DFT results

Formula & Case & Functional & Remark & Adsorption energy E$_{ads}$ of the reactant (negative = exothermic) [eV] & ΔE$_{rxn}$ (separated reactants → separated products) [eV] & net energy change from isolated reactants to isolated products at the most favorable site examined [eV] & Reaction energy from isolated reactants to adsorbed products (before desorption) [eV] & Energy of desorption of the volatile reaction product [eV] \\
\hline
tetragonal α-cristobalite SiO$_2$(101), 2.4 OSiMe3 nm⁻² plus 2.4 OH nm⁻² & reaction O-H* + InMe3 → O-InMe2* + CH4 (first ligand exchange), simulation box cross-sectional area: 1.63 nm2 & RPBE//r2SCAN+rVV10 & not checked against measurements & 1.34 & 0.43 & -0.41 & 0.58 & -0.15 \\